First-principles data

| formula | space group | theory | remark | ΔEf [eV/atom] |
|---|---|---|---|---|
| tetragonal CsPbCl3 | #140 | optB86b-vdW | doubtful: it includes the strain energy of another functional's geometry | -1.71 |
| orthorhombic MnSnBi | #69 | MACE-MPA-0 (machine-learned potential) | - | 0.09 |
| cubic Na3CaLuSe4 | #215 | DFT-PBEsol | - | -1.20 |
| Al2GaP3 | Imm2 | DFT-PBEsol | - | -0.52 |
| cubic Ta3AlC | #221 | revPBE | - | -0.15 |
| tetragonal ordered W0.5Mo0.5 | #123 | PBE+rVV10L | doubtful: it includes the strain energy of another functional's geometry | 0.00 |
| orthorhombic BaMnF5 | #19 | PBE+U | - | -3.45 |
| SnGeSe2 | Pmn21 | DFT (LDA) | - | -0.36 |
| monoclinic Ga2AlN3 | #8 | PBE+D3(BJ) | doubtful: it includes the strain energy of another functional's geometry | -0.85 |
| monoclinic CoPt2NiAl4 | #6 | DFT (LDA) | doubtful: it includes the strain energy of another functional's geometry | -0.78 |
| rhombohedral PbBi | #166 | DFT-PBE | - | 0.06 |
| monoclinic Ru3Co2Al5 | #10 | r2SCAN+rVV10 | doubtful: it includes the strain energy of another functional's geometry | -0.64 |